Crystal  Case  Theory  Remark  Result
SiH adsorbate on Mo(110)  -  r²SCAN+rVV10//rev-vdW-DF2  the same calculation in rev-vdW-DF2 missed its lab check  formation energy relative to SiH4(g) and H2(g) -1.63 eV
inward transport of hydrogen atoms at the (100)-oriented copper surface  starting at the energetically preferred surface site and ending at the preferred site in the first 2.15 Å below the surface, 1.7 H atoms/nm²  RPBE on rescaled rev-vdW-DF2 geometries  -  effective barrier for the overall process, ZPE not included 0.95 eV